4H-ZnS, (0001) plane strained biaxially by +1.6%, remaining dimensions unchanged by PBEsol => lowest Γ-point phonon frequency excluding acoustic modes (imaginary reported as negative) 53.32 cm⁻¹, average high-frequency dielectric constant 6.045, mean long-wavelength refractive index 2.459 [lab value: unstrained ZnS (phase not stated): electronic permittivity 5.1 (square of refractive index); unstrained ZnS (sphalerite, F-43m): refractive index 2.368 (visible)]
cubic CsAlO₂ (No. 227), biaxially strained by +2% in the (001) plane by PET-OMat-S (machine-learned potential) => strain energy 4.513 meV atom⁻¹, average in-plane stress (σ_xx + σ_yy)/2 (tensile > 0) 2.144 GPa
Sb2S3 (Pnma), -0.75% uniaxial strain along [010] by CHGNet 0.3.0+D3(BJ) (machine-learned potential) => lowest Γ-point phonon frequency excluding acoustic modes (imaginary reported as negative) 11.14 cm⁻¹
Cs4BiNbBr12 (R-3m) by PBE => harmonic mean of the directional hole effective masses 2.627 m0
Mn3Fe5 (Cmm2), at 12 GPa by LDA (VWN) => near-Fermi-level density of states (DOS, window half-width ≈ 0.2 eV) 1.413 states/eV per atom, degree of spin polarisation around E_F 30.93 %, highest spin magnetic moment among all atomic sites 2.023 μB
monoclinic V₆CN₅ (No. 10), biaxially strained by -1% in the (001) plane by r2SCAN => near-Fermi-level density of states (DOS, window half-width ≈ 0.4 eV) 0.749 states/eV per atom, strain energy 3.483 meV atom⁻¹, average in-plane stress (σ_xx + σ_yy)/2 (tensile > 0) -6.214 GPa
fluorite ThO₂, biaxially strained by +1% in the (001) plane by LDA (remark: doubtful) => harmonic mean of the directional hole effective masses 1.252 m0
trigonal VSn₃S₇Se (No. 156) by HSE03 => highest spin magnetic moment among all atomic sites 1.258 μB